Computed values

Calculations on NbTaC2 in P4/mmm with r2SCAN+D3(BJ) yield a mean atomic volume of 11.1 Å³ per atom.